According to HSE06 on r2SCAN geometries, an In atom (bonded to 5 O; 3.05 Å from the defect) at an O vacancy (charge +2; the missing O was bonded to 1 In, 1 Ga and 1 Zn; nearest metals In at 2.3 Å, Zn at 2.4 Å, Ga at 2.8 Å, In at 3.1 Å and Ga at 3.4 Å) in amorphous InGaZnO4 of low density (5.24 g/cm³) (remark: such values missed their lab check, which had only other elements; a learned potential made the glass) has a ¹¹⁵In quadrupole coupling C_Q (eQV_zz/h) of 194 MHz.
According to HSE06 on r2SCAN geometries, an In atom (bonded to 6 O; 2.88 Å from the defect) at interstitial H (charge -1; as a hydroxyl; nearest metals In at 2.4 Å, In at 2.5 Å, In at 2.6 Å, Ga at 2.9 Å and In at 2.9 Å) in amorphous oxide of In and Ga in the atomic ratio 3:1 (remark: such values missed their lab check, which had only other elements; a learned potential made the glass; it may ionize in a larger cell; metals trap two of the electrons, and in HSE06 such forms are almost never as stable as charge +1) has a ¹¹⁵In quadrupole coupling C_Q (eQV_zz/h) of 127 MHz.
At the LAK on r2SCAN geometries level, an In atom (bonded to 6 O; 2.58 Å from the defect) at interstitial H (charge +1; as a hydroxyl; nearest metals Zn at 2.4 Å, Ga at 2.5 Å, In at 2.6 Å, In at 2.7 Å and In at 2.7 Å) in amorphous multicomponent oxide with In, Ga and Zn cations in a mole ratio of 2:1:1 (remark: such values missed their lab check, which had only other elements; a learned potential made the glass; the sign means little, as η is near 1) shows a ¹¹⁵In quadrupole coupling C_Q (eQV_zz/h) of -220 MHz.
At the LAK on r2SCAN geometries level, an In atom (bonded to 5 O; 2.83 Å from the defect) at interstitial H (charge -1; as H on metal; nearest metals In at 1.8 Å, In at 2.0 Å, In at 2.8 Å, In at 3.2 Å and In at 3.3 Å) in non-crystalline In2O3 (remark: such values missed their lab check, which had only other elements; a learned potential made the glass; usually not the lowest form at this charge) shows a ¹¹⁵In quadrupole coupling C_Q (eQV_zz/h) of -100 MHz.
At the HSE06 on r2SCAN geometries level, an In atom (bonded to 7 O at 2.12 to 2.45 Å) in amorphous oxide of In and Ga in the atomic ratio 2:1 (quenched, defect-free, sample ID 1) (remark: such values missed their lab check, which had only other elements; a learned potential made the glass) shows a ¹¹⁵In quadrupole coupling C_Q (eQV_zz/h) of 136 MHz.
According to r2SCAN, an In atom (bonded to 6 O at 2.13 to 2.28 Å) in amorphous multicomponent oxide with In, Ga and Zn cations in a mole ratio of 1:1:2 (quenched, defect-free, sample ID 6) (remark: such values missed their lab check, which had only other elements; a learned potential made the glass) has a ¹¹⁵In quadrupole coupling C_Q (eQV_zz/h) of -215 MHz and an asymmetry parameter η of the electric field gradient tensor of 0.55.
At the HSE06 on r2SCAN geometries level, an In atom (bonded to 5 O at 2.05 to 2.30 Å) in amorphous In-Ga-Zn oxide (In:Ga:Zn = 4:1:1) (defect-free, quenched sample 4) (remark: such values missed their lab check, which had only other elements; a learned potential made the glass; the sign means little, as η is near 1) shows a ¹¹⁵In quadrupole coupling C_Q (eQV_zz/h) of 289 MHz.
At the r2SCAN level, an In atom (bonded to 6 O; 3.05 Å from the defect) at an O vacancy holding two H (charge 0; as two H on metals; the missing O was bonded to 4 In; nearest metals In at 2.1 Å, In at 2.2 Å, In at 2.3 Å, In at 2.3 Å and In at 3.4 Å) in amorphous multicomponent oxide with In, Ga and Zn cations in a mole ratio of 10:1:1 (remark: such values missed their lab check, which had only other elements; a learned potential made the glass) shows a ¹¹⁵In quadrupole coupling C_Q (eQV_zz/h) of 246 MHz and an asymmetry parameter η of the electric field gradient tensor of 0.74.
At the LAK on r2SCAN geometries level, an In atom (bonded to 5 O and 1 H; to 6 O without the defect; 2.26 Å from the defect) at an O vacancy holding one H (charge +1; as H on metal; the missing O was bonded to 2 In and 1 Zn; nearest metals Zn at 1.8 Å, In at 2.0 Å, In at 2.3 Å, In at 3.3 Å and Zn at 3.5 Å) in amorphous multicomponent oxide with In, Ga and Zn cations in a mole ratio of 2:1:3 (remark: such values missed their lab check, which had only other elements; a learned potential made the glass) shows a ¹¹⁵In quadrupole coupling C_Q (eQV_zz/h) of 310 MHz.
According to LAK on r2SCAN geometries, an In atom (neighbours O at 2.02, 2.05, 2.09 and 2.13 Å; nearest metal In at 3.22 Å; 2.42 Å from the defect) at an O vacancy (charge +2; the missing O was bonded to 3 In; nearest metals In at 2.2 Å, In at 2.4 Å, In at 2.6 Å, In at 3.2 Å and Zn at 3.3 Å) in amorphous oxide of In and Zn in the atomic ratio 2:1 (remark: such values missed their lab check, which had only other elements; a learned potential made the glass; the sign means little, as η is near 1) has a ¹¹⁵In quadrupole coupling C_Q (eQV_zz/h) of 202 MHz and an asymmetry parameter η of the electric field gradient tensor of 0.98.
At the HSE06 on r2SCAN geometries level, an In atom (with a share of the trapped electrons; neighbours O at 2.22, 2.27, 2.31 and 2.62 Å; nearest metal Zn at 2.91 Å; 2.6 Å from the defect) at an O vacancy holding one H (charge -1; as H on metal; the missing O was bonded to 4 In; nearest metals In at 1.7 Å, In at 2.2 Å, In at 2.3 Å, In at 2.6 Å and In at 3.7 Å) in amorphous multicomponent oxide with In, Ga and Zn cations in a mole ratio of 5:1:6 (remark: such values missed their lab check, which had only other elements; a learned potential made the glass; it may ionize in a larger cell; metals trap two of the electrons, and in HSE06 such forms are almost never as stable as charge +1; the sign means little, as η is near 1) shows a ¹¹⁵In quadrupole coupling C_Q (eQV_zz/h) of 164 MHz and an asymmetry parameter η of the electric field gradient tensor of 0.91.
According to r2SCAN, an In atom (bonded to 5 O at 2.07 to 2.16 Å) in amorphous multicomponent oxide with In, Ga and Zn cations in a mole ratio of 3:1:2 (quenched, defect-free, sample ID 2) (remark: such values missed their lab check, which had only other elements; a learned potential made the glass) has a ¹¹⁵In quadrupole coupling C_Q (eQV_zz/h) of -168 MHz and an asymmetry parameter η of the electric field gradient tensor of 0.76.